Simulation summary

We ran r²SCAN + one-dimensional multiphonon theory with HSE06 coupling on an Oᵢ-Si(C) pair in 4H-carborundum (on the hexagonal site of C, net spin 0 μB at charge +2 and 1 μB at charge +1, in a metastable form at charge +1) (remark: one charge is never the lowest (negative U); depends on where the coupling is taken; such values missed their lab check badly, and real capture can be far faster) and found that its direct nonradiative multiphonon hole capture cross section at T = 300 K, initial charge state +1 is 1.2e-16 cm². We ran DD-r²SCAN + one-dimensional multiphonon theory with HSE06 coupling on the Ag(In) defect in cubic diindium trioxide (on the In site with 6 O neighbours at a mean 2.19 Å, net spin 1 μB at charge +1 and 0 μB at charge 0, in a metastable form at charge +1) (remark: other routes probably dominate; depends on where the coupling is taken; such values missed their lab check badly, and real capture can be far faster) and found that its σn(T = 300 K) for direct multiphonon capture of an electron at a defect of charge +1 is 3.7e-23 cm². When the Nᵢ defect in monoclinic zirconium(IV) oxide (net spin 1 μB at charge +2 and 0 μB at charge +1) is calculated with HISS + one-dimensional multiphonon theory with HSE06 coupling (remark: the host also self-traps holes; depends on where the coupling is taken; such values missed their lab check badly, and real capture can be far faster), the direct nonradiative multiphonon hole capture cross section at T = 300 K, initial charge state +1 is 2.7e-17 cm². When interstitial H next to interstitial N in wurtzite GaN (P63mc) (net spin 1 μB at charge +1 and 0 μB at charge 0) is calculated with HSE06 + one-dimensional multiphonon theory (remark: other routes probably dominate; depends on where the coupling is taken; such values missed their lab check badly, and real capture can be far faster), the σn(T = 300 K) for direct multiphonon capture of an electron at a defect of charge +1 is 8.8e-17 cm², the σn(T = 150 K) for direct multiphonon capture of an electron at a defect of charge +1 is 8e-17 cm², the σn(T = 450 K) for direct multiphonon capture of an electron at a defect of charge +1 is 1.3e-16 cm², the electron trapping coefficient at 300 K via direct multiphonon emission, trap charge state +1 prior to capture is 2.3e-09 cm³/s and the activation energy of the electron capture cross-section near 300 K, charge state +1 is 0.02 eV.